## PtPdTe2S2 in P2/m, No. 10
rev-vdW-DF2 results
remark: doubtful: it includes the strain energy of another functional's geometry
formation energy from the elements: -0.34 eV atom⁻¹

## ReSSe, sheet
MACE-MPA-0 (machine-learned potential) results
formation energy from the elements: -0.38 eV atom⁻¹

## NbOBr3 in C2/m, No. 12, fixed PaOBr3 cell
r²SCAN+D3(BJ) results
mean nearest-neighbour distance: 2.324 Å
mean Nb-site bond distance (CN = 3): 2.077 Å

## Si3GeC2 in Cc, No. 9, biaxially strained by -1.2% in the (001) plane
DFT-LDA results
remark: doubtful: the gap is so narrow that the bands may be crossed or inverted
theoretical band gap E_g: 0.13 eV

## CsH2PO4 in P21, -1.6% biaxial strain in the (001) plane
r²SCAN results
static k value: 5.7
measured: unstrained CsH2PO4 (P21/m): static permittivity = 6.15 (285 K, at 9.5 GHz)

## filled skutterudite LaRu4P12, uniaxial strain ε = -1% along [001]
rev-vdW-DF2 results
D(E) averaged from about 0.4 eV below to about 0.4 eV above E_F: 0.202 states/eV per atom

## LiGe2N3 in Cmc21, No. 36
DFT-LDA results
hole conductivity effective mass (directional harmonic mean): 0.812 m_0

## BiSbSe3, sheet, isotropic in-plane strain of +2%
MACE-MPA-0 (machine-learned potential) results
lowest Γ-point phonon frequency excluding acoustic modes (imaginary reported as negative): 43.59 cm^-1